First-principles data

We ran r2SCAN meta-GGA on a Zn atom (with a share of the trapped electrons; neighbours O at 1.92, 1.99 and 2.04 Å; nearest metal Zn at 2.47 Å; 1.81 Å from the defect) at an O vacancy with one H 2.7 Å away (charge -1; as H on metal; the missing O was bonded to 1 In and 2 Zn; the metals nearest to the vacant site are Zn at 1.2 Å, Zn at 1.8 Å, In at 2.3 Å, Ga at 2.9 Å and Ga at 2.9 Å) in amorphous form of InGaZnO4 (remark: a learned potential made the glass; metals trap two of the electrons, and in HSE06 such forms are almost never as stable as charge +1) and found that its change in atomic-sphere s occupancy Δn_s (same atom, with the defect minus without) is 0.07. When a Ga atom (with a share of the trapped electrons; neighbours O at 1.86, 1.92, 2.01 and 2.35 Å; nearest metal In at 2.76 Å; 3.54 Å from the defect) at an O vacancy holding one H (charge -1; as H on metal; the missing O was bonded to 2 In, 1 Ga and 1 Zn; nearest metals In at 2.1 Å, Zn at 2.1 Å, Ga at 2.3 Å, In at 2.9 Å and Ga at 3.4 Å) in amorphous phase of In-Ga-Zn-O with 2:3:1 cation stoichiometry is calculated with r2SCAN meta-GGA (remark: a learned potential made the glass; it may ionize in a larger cell; metals trap two of the electrons, and in HSE06 such forms are almost never as stable as charge +1), the change in atomic-sphere s occupancy Δn_s (same atom, with the defect minus without) is 0.12. We ran r2SCAN meta-GGA on a Zn atom (with a share of the trapped electrons; neighbours O at 1.94, 2.04 and 2.21 Å; nearest metal Ga at 2.51 Å; 1.56 Å from the defect) at an O vacancy (charge 0; the missing O was bonded to 1 Ga and 3 Zn; nearest metals Zn at 1.6 Å, Ga at 1.7 Å, Zn at 2.3 Å, Zn at 2.5 Å and In at 3.2 Å) in amorphous phase of In-Ga-Zn-O with 3:2:1 cation stoichiometry (remark: a learned potential made the glass) and found that its change in atomic-sphere s occupancy Δn_s (same atom, with the defect minus without) is 0.10.